First-principles data

HISS+SOC run on monoclinic In2Ga4As5Sb (space group C2, no. 5) finished: calculated widest gap in the density of states around E_F = 0.911 eV, calculated HOMO-LUMO energy gap ΔE_HL = 0.911 eV
MACE-MPA-0 (machine-learned potential) run on orthorhombic TaTi2Fe (space group Ama2, no. 40) (remark: doubtful: it relaxed to a cell whose proportions differ from the given one's by over 8%) finished: cell volume per atom = 15.3 Å³ per atom
r²SCAN+D3(BJ)-ATM run on orthorhombic KCuO2(100) surface (space group Cmcm, no. 63), 11.2 Å film finished: calculated direct gap E_g,dir = 0.930 eV
PET-OMat-S+D3(BJ) (machine-learned potential) run on AgBr3 (space group R-3m) finished: E_f = -0.43 eV atom⁻¹